DFT-r2SCAN gives monoclinic Ag<sub>3</sub>Sn<sub>2</sub> (C2/m) an average Sn-site bond length (13 nearest neighbors) of 3.246 Å.